Calculated properties

r²SCAN+rVV10 run on CaLa4Bi5 (space group Immm) finished: colour CIELAB (L*) = 63, colour CIELAB (a*) = 3, colour CIELAB (b*) = -6, colour CIELAB (C*) = 7
DFT-r2SCAN run on Co-Pd-Pt compound CoPd2Pt (space group P4mm, #99) finished: colour CIELAB (L*) = 87, colour CIELAB (a*) = 1, colour CIELAB (b*) = 3, colour CIELAB (C*) = 4
DFT-r2SCAN run on La-Pt-Zn compound LaPtZn (space group P-62m, #189) finished: colour CIELAB (L*) = 80, colour CIELAB (a*) = -6, colour CIELAB (b*) = 18, colour CIELAB (C*) = 19
r²SCAN+rVV10 run on Na2Po5 (space group C2/m, #12) finished: colour CIELAB (L*) = 80, colour CIELAB (a*) = 1, colour CIELAB (b*) = 1, colour CIELAB (C*) = 1
DFT-r2SCAN run on Ti2V4C3P3 (space group C2/c) finished: colour CIELAB (L*) = 76, colour CIELAB (a*) = 2, colour CIELAB (b*) = 4, colour CIELAB (C*) = 5
DFT-r2SCAN run on Ba2Zn4GaAl3 (space group P-4m2) finished: colour CIELAB (L*) = 78, colour CIELAB (a*) = 3, colour CIELAB (b*) = -1, colour CIELAB (C*) = 3
DFT-r2SCAN run on rhodium copper silicide (Rh2CuSi) (space group P4/mmm, #123) finished: colour CIELAB (L*) = 77, colour CIELAB (a*) = 1, colour CIELAB (b*) = 0.00, colour CIELAB (C*) = 2
DFT-r2SCAN run on Zr-Ni-Al compound ZrNiAl4 (space group Cmcm, #63) finished: colour CIELAB (L*) = 81, colour CIELAB (a*) = -3, colour CIELAB (b*) = 1, colour CIELAB (C*) = 3
DFT-r2SCAN run on Y-Pd-Zn-Al compound Y2PdZn3Al4 (space group P-4m2, #115) finished: colour CIELAB (L*) = 78, colour CIELAB (a*) = 0.00, colour CIELAB (b*) = 0.00, colour CIELAB (C*) = 0.00
DFT-r2SCAN run on magnesium platinum zinc germanide (MgPt4Zn2Ge) (space group P4/mmm, #123) finished: colour CIELAB (L*) = 76, colour CIELAB (a*) = 4, colour CIELAB (b*) = 2, colour CIELAB (C*) = 4
DFT-r2SCAN run on ScNi3Zn2 (space group P6/mmm) finished: colour CIELAB (L*) = 80, colour CIELAB (a*) = 7, colour CIELAB (b*) = 5, colour CIELAB (C*) = 9
DFT-r2SCAN run on yttrium nickel copper silicide (Y2Ni3CuSi4) (space group P-4m2, #115) finished: colour CIELAB (L*) = 72, colour CIELAB (a*) = 4, colour CIELAB (b*) = 2, colour CIELAB (C*) = 5
DFT-r2SCAN run on Mg-Au-Zn-In compound MgAu4Zn2In (space group R-3m, #166) finished: colour CIELAB (L*) = 92, colour CIELAB (a*) = -2, colour CIELAB (b*) = -1, colour CIELAB (C*) = 2
DFT-r2SCAN run on SnSiP3 (space group Pnma, #62) finished: colour CIELAB (L*) = 71, colour CIELAB (a*) = 6, colour CIELAB (b*) = 0.00, colour CIELAB (C*) = 6
DFT-r2SCAN run on Rh-Ag-Sn compound Rh2AgSn2 (space group P4/mbm, #127) finished: colour CIELAB (L*) = 74, colour CIELAB (a*) = 0.00, colour CIELAB (b*) = 2, colour CIELAB (C*) = 2
DFT-r2SCAN run on Y2Ni3CuGa4 (space group P-4m2) finished: colour CIELAB (L*) = 79, colour CIELAB (a*) = 4, colour CIELAB (b*) = 9, colour CIELAB (C*) = 10
DFT-r2SCAN run on Pt-Zn-In compound Pt9Zn2In (space group P4/mmm, #123) finished: colour CIELAB (L*) = 86, colour CIELAB (a*) = -7, colour CIELAB (b*) = 6, colour CIELAB (C*) = 9
DFT-r2SCAN run on Zr4RhSi (space group P4/mcc) finished: colour CIELAB (L*) = 80, colour CIELAB (a*) = -1, colour CIELAB (b*) = 8, colour CIELAB (C*) = 8
DFT-r2SCAN run on Ru-Rh-In-Sn compound RuRhInSn (space group Pmmm, #47) finished: colour CIELAB (L*) = 76, colour CIELAB (a*) = -1, colour CIELAB (b*) = 6, colour CIELAB (C*) = 6
DFT-r2SCAN run on Co-Ir-Ga compound Co4IrGa5 (space group P4/mmm, #123) finished: colour CIELAB (L*) = 74, colour CIELAB (a*) = -1, colour CIELAB (b*) = 5, colour CIELAB (C*) = 5
DFT-r2SCAN run on Ca3Ga4Ge4 (space group C2/m) finished: colour CIELAB (L*) = 76, colour CIELAB (a*) = 2, colour CIELAB (b*) = -1, colour CIELAB (C*) = 2
DFT-r2SCAN run on titanium aluminide (TiAl) (space group Cmcm, #63) finished: colour CIELAB (L*) = 76, colour CIELAB (a*) = 0.00, colour CIELAB (b*) = 0.00, colour CIELAB (C*) = 0.00
DFT-r2SCAN run on copper gold silicide (CuAuSi) (space group F-43m, #216) finished: colour CIELAB (L*) = 94, colour CIELAB (a*) = -8, colour CIELAB (b*) = 47, colour CIELAB (C*) = 48
r²SCAN+rVV10 run on Ag3Br2Cl2 (space group P-1) finished: colour CIELAB (L*) = 36, colour CIELAB (a*) = 38, colour CIELAB (b*) = 5, colour CIELAB (C*) = 38
DFT-r2SCAN run on La4CO3 (space group P2/c) finished: colour CIELAB (L*) = 55, colour CIELAB (a*) = -4, colour CIELAB (b*) = 16, colour CIELAB (C*) = 16
DFT-r2SCAN run on Rh-Pd-Bi compound RhPd2Bi (space group P4/mmm, #123) finished: colour CIELAB (L*) = 83, colour CIELAB (a*) = 1, colour CIELAB (b*) = -2, colour CIELAB (C*) = 3
DFT-r2SCAN run on Mg2Ag7Sn2Sb (space group Cmmm) finished: colour CIELAB (L*) = 83, colour CIELAB (a*) = 1, colour CIELAB (b*) = 2, colour CIELAB (C*) = 2
DFT-r2SCAN run on Ba-Rh-Sn compound Ba2RhSn2 (space group C2/m, #12) finished: colour CIELAB (L*) = 71, colour CIELAB (a*) = 1, colour CIELAB (b*) = 4, colour CIELAB (C*) = 4
DFT-r2SCAN run on Ni-Sn compound Ni5Sn7 (space group I4mm, #107) finished: colour CIELAB (L*) = 78, colour CIELAB (a*) = 1, colour CIELAB (b*) = 4, colour CIELAB (C*) = 4
DFT-r2SCAN run on barium tantalum ruthenium arsenide (BaTaRuAs2) (space group I-4m2, #119) finished: colour CIELAB (L*) = 68, colour CIELAB (a*) = -1, colour CIELAB (b*) = -2, colour CIELAB (C*) = 2
DFT-r2SCAN run on Sr-Ru-Pt-In compound Sr2RuPtIn4 (space group Amm2, #38) finished: colour CIELAB (L*) = 76, colour CIELAB (a*) = 2, colour CIELAB (b*) = 2, colour CIELAB (C*) = 3
DFT-r2SCAN run on Sr-Mg-Ag compound SrMgAg (space group P-62m, #189) finished: colour CIELAB (L*) = 87, colour CIELAB (a*) = 0.00, colour CIELAB (b*) = 4, colour CIELAB (C*) = 4